* tetragonal IrCo2Ta (#123): r2SCAN meta-GGA self-consistent anisotropy field Ba at the r2SCAN level 41.8 T, magnetic hardness parameter κ (self-consistent r2SCAN) 7.68, upper bound on (BH)_max from self-consistent r2SCAN 25 kJ/m³, magnetic polarization (J = μ_0M) from r2SCAN 0.35 T
* tetragonal IrRhCo4Ta2 (#123): r2SCAN meta-GGA self-consistent anisotropy field Ba at the r2SCAN level 29.6 T, magnetic hardness parameter κ (self-consistent r2SCAN) 6.19, upper bound on (BH)_max from self-consistent r2SCAN 30 kJ/m³, magnetic polarization (J = μ_0M) from r2SCAN 0.39 T
* Mn4Bi3Sb (P-6m2): r2SCAN meta-GGA self-consistent anisotropy field Ba at the r2SCAN level 6.3 T, magnetic hardness parameter κ (self-consistent r2SCAN) 1.80, upper bound on (BH)_max from self-consistent r2SCAN 184 kJ/m³, magnetic polarization (J = μ_0M) from r2SCAN 0.96 T
* tetragonal IrCo5Ta2 (#123): r2SCAN meta-GGA self-consistent anisotropy field Ba at the r2SCAN level 9.8 T, magnetic hardness parameter κ (self-consistent r2SCAN) 3.36, upper bound on (BH)_max from self-consistent r2SCAN 37 kJ/m³, magnetic polarization (J = μ_0M) from r2SCAN 0.43 T
* hexagonal NiCo4Y (#191): r2SCAN meta-GGA self-consistent anisotropy field Ba at the r2SCAN level 12.6 T, magnetic hardness parameter κ (self-consistent r2SCAN) 2.55, upper bound on (BH)_max from self-consistent r2SCAN 186 kJ/m³, magnetic polarization (J = μ_0M) from r2SCAN 0.97 T
* tetragonal Pt2NiFe (#123): r2SCAN meta-GGA self-consistent anisotropy field Ba at the r2SCAN level -5.9 T, magnetic hardness parameter κ (self-consistent r2SCAN) 0.00, upper bound on (BH)_max from self-consistent r2SCAN 0 kJ/m³, magnetic polarization (J = μ_0M) from r2SCAN 1.11 T